At the optB88-vdW//PBE0-D3(BJ) level, the gas-phase reaction CH3CHCHN(CH3)CH3 → HN(CH3)2 + CH3CCH (remark: not checked against measurements) shows a reaction enthalpy at 298 K of 152.1 kJ/mol. According to transition-state theory on optB88-vdW//r2SCAN+rVV10, the reaction [C4H10O3Si]H* + RuO4 → [C4H10O3Si]ORuO2(OH)* at a full inhibitor layer of butyltrihydroxysilane (bound by Si(nBu)(OH)3 → SiC4H11O3* + H*; 2.8 per nm²) on methylated amorphous SiO2 (a model of SiOCH), with 2.8 Si-CH3 and 1.4 OH per nm² (1.45 nm² cell, gas at 10 Pa) (remark: not checked against measurements; an unconfirmed saddle; one patch of a glass that a learned potential made; the slab may have a lower form; with estimated vibrations) has a k_B T² d ln k/dT for the reaction from the adsorbed state at 250 °C of 0.91 eV, a log10(k/s⁻¹) from the adsorbed state at 250 °C of 3.6, a log10 of the reverse rate constant in s⁻¹ at 250 °C of 2.5 and a log10 of the forward turnover frequency in s⁻¹ at 250 °C, neglecting the reverse reaction of -2.8. According to r2SCAN+rVV10, a 3-layer stack of InSe in AbbA BccB CbbC stacking (sites lettered from the bottom, anions in capitals) (remark: not checked against measurements) has a theoretical bandgap of 1.31 eV. At the r2SCAN on r2SCAN+rVV10 geometries level, intact adsorbed Zr(NMe2)4 on amorphous HfO2 with 6.7 OH per nm² (coverage 0.84 per nm²) (remark: one small patch, and a learned potential made the glass; at best metastable, as a reacted form is lower; a bond of the surface opens) shows an adsorbate-induced vacuum level shift relative to the adsorbate-free surface of -0.22 eV. At the rev-vdW-DF2 level, an adlayer of Cp on Ni-terminated δ-Ni2Si(100) (axes b < a < c) (1.05 nm² cell) shows a work function Φ at 1.0 nm⁻² of 4.44 eV, a Δq_Bader per adsorbate (mean, negative for electron gain) at 1.0 nm⁻² of -0.25 e, a work function Φ at 1.9 nm⁻² of 4.14 eV, a Δq_Bader per adsorbate (mean, negative for electron gain) at 1.9 nm⁻² of -0.30 e, a work function Φ at 2.9 nm⁻² of 4.21 eV and a Δq_Bader per adsorbate (mean, negative for electron gain) at 2.9 nm⁻² of -0.29 e. According to DD-PBE0, an interstitial H2 molecule in amorphous Ga-Zn oxide (Ga:Zn = 1:5) (mean over sites beside voids, Fermi level at the conduction band minimum, against H2 gas) (remark: a learned potential made the glass; not checked against measurements) has an energy to form the defect with net charge 0 and H2 intact of 0.15 eV. According to HSE06 hybrid DFT, interstitial hydrogen in amorphous indium zinc oxide (In:Zn = 1:5) (mean over 9 sites with 2 Zn around the site) (remark: a learned potential made the glass; probably too shallow; leaves out levels buried in the valence band) has a filled H KS level vs. CBM, -1 charge state of -1.61 eV. At the r2SCAN + a Boltzmann size-effect model level, cubic PdAl2 (Fm-3m, cubic) ((110) top surface, current along [1-10], single crystal with fully diffuse surfaces) (remark: not checked against measurements; its bulk resistivity comes from a calculation that missed its lab check) shows a square-wire resistivity at 295 K and 5 nm linewidth of 23.1 micro-ohm cm, a square-wire resistivity at 295 K and 10 nm linewidth of 14.4 micro-ohm cm and a square-wire resistivity at 295 K and 20 nm linewidth of 10.0 micro-ohm cm.